First-principles data

DFT (PBEsol) predicts that the (010) face of Sc6GeTe5 [C2/m] (12.2 Å film) has an E_vac − EF of 3.4 eV.